We ran r2SCAN+rVV10 on the reaction O-TaCl4* + AlEt3 → O-TaEtCl3* + AlEt2Cl (ligand swap with a co-reactant; following O-H* + TaCl5 → O-TaCl4* + HCl; the grafted Ta is bonded to one O and one OH of the surface) on α-cristobalite SiO2(101) with 4.9 single Si-OH groups per nm² (cell cross-section 1.63 nm² parallel to the surface) (remark: not checked against measurements; a lower path may exist) and found that its activation barrier (from the adsorbed state) is 0.42 eV, its transition-state energy (relative to the separated reactants) is -0.92 eV, its reverse barrier (from the adsorbed products) is 0.84 eV and its overall barrier (largest rise from any state to a later one, desorption included) is 1.46 eV.